Computed values

| Formula | Symmetry | System | Theory | Result |
|---|---|---|---|---|
| Ni3Pt4Cu | P4/mmm | - | EAM (force field) | volume 12.7 Å3/atom |
| WC-type MoC | - | - | LDA | density of states within about 0.2 eV of the Fermi energy 0.209 states/eV per atom; average electron speed at the Fermi level 5.793 10⁵ m/s |
| orthorhombic Co5 Mo1 | Cmmm, No. 65 | -1.5% equibiaxial strain in (100) | r2SCAN | longest Mo bond length in the first coordination shell 2.577 Å; ε_zz (z normal to the (100) plane) 1.796 % |
| orthorhombic Co1 Ga4 Ir1 Sc2 | Amm2, No. 38 | +2% equibiaxial strain in (001) | r2SCAN | longest Ir bond length in the first coordination shell 2.893 Å; ε_zz (z normal to the (001) plane) -1.647 % |